rVV10 gives C$_6$H$_4$BrNO (No. 4) (P = 1 GPa) a lowest zone-centre optic mode frequency (negative when imaginary) of 45.85 cm⁻¹.